Simulation summary

Calculations on a surface Zr atom (bonded to 6 O, and to N of the adsorbate; 1.5 Å below the adsorbate-free surface's top heavy atom) beside the adsorbed product of the step O-Zr(C5H5)(NMe2)2* + H2O → O-Zr(C5H5)(NMe2)(OH)* + HNMe2 (earlier: ZrCp(NMe2)3 binds at O-H and loses NMe2 as HNMe2) on hydroxylated monoclinic ZrO2 (-111) facet with 4.5 μ-OH groups per nm² (θ = 0.75 nm⁻²) with r²SCAN ΔSCF on r²SCAN+rVV10 geometries (remark: its lab check passed, but had no case like this; the product may have lower forms; less sure for a transition metal in a compound) yield a Zr 3d5/2 core-level shift with respect to the substrate line of -0.05 eV, an initial-state component of the Zr 3d5/2 binding energy shift with respect to the substrate line of -0.03 eV and a final-state term of ΔE_B(Zr 3d5/2) relative to the substrate peak of -0.02 eV.